Computed values

With r²SCAN, we obtain for GaTlLi2S4 (space group #82) a calculated band gap E_g of 2.21 eV.

With HSE, we obtain for low-temperature monoclinic barium bismuthate (space group #14) a calculated band gap E_g of 0.70 eV.

Calculations on TiUK2O6 (space group #12) with HSE yield a calculated band gap E_g of 3.69 eV.

With HSE, we obtain for BiMnTe2I (space group P3m1) a calculated band gap E_g of 1.65 eV.